Calculated properties

With DFT (r2SCAN), we obtain for Sr₂PtAl in R3m, No. 160 (+2.4% (0001) biaxial strain, out-of-plane dimension fixed) an average distance from each atom to its closest neighbor of 2.938 Å, a minimum first-shell distance around Al of 2.563 Å and a longest center-to-vertex distance in the Al coordination polyhedron of 2.563 Å.
Calculations on a nanosheet of americium(III) oxybromide (biaxially strained in plane by +1.5%) with DFT (PBEsol) yield an average distance from each atom to its closest neighbor of 2.591 Å, a separation of the outermost nuclei along the surface normal of 5.546 Å, a minimum first-shell distance around O of 2.290 Å and a longest center-to-vertex distance in the O coordination polyhedron of 2.290 Å.
Calculations on Li₂HAsS₄ in P1, No. 1 (lattice fixed to that of Li₂HPS₄) with hybrid DFT (HSE06) yield an average distance from each atom to its closest neighbor of 2.003 Å and a mean distance between the arsenic site and the 4 closest atoms of 2.170 Å.
Calculations on Ga₇AlTe₃Se₅ in P3m1, No. 156 (+1.5% (0001) biaxial strain, out-of-plane dimension fixed) with r2SCAN+D3(BJ) yield an average distance from each atom to its closest neighbor of 2.500 Å, a minimum first-shell distance around Te of 2.624 Å and a longest center-to-vertex distance in the Te coordination polyhedron of 2.628 Å.